DFT results

PtSn4 in Ccce by PBE -> N(E) within ~0.2 eV of EF 0.347 states/eV per atom
NbW2S6 in Cm by PBE+D3(BJ) -> volume 17.6 Å3/atom
1T-tin diselenide, freestanding sheet, 5-layer by PBE+D3(BJ) -> ionization potential 5.82 eV
AlGa3O6 in Cm by AM05 -> volume 10.4 Å3/atom
ordered Si0.5Sn0.5 in F-43m, neutral vacant Si site, 32-atom host supercell, Sn-rich regime by PET-OMat-S (machine-learned potential) -> defect formation energy 1.84 eV
(11-20) 2H-gallium arsenide surface, 6.0-Å-thick slab by PBEsol -> electron affinity χ 4.53 eV [experimental value: GaAs (F-43m): electron affinity = 4.07 eV (300 K)]
HfWCN in P3m1, neutral vacant C site, 36-atom host supercell by PBE -> N(E) within ~0.4 eV of EF 0.402 states/eV per atom
L12-ordered NiPd3 by PBEsol -> elastic Debye temperature θD 342.8 K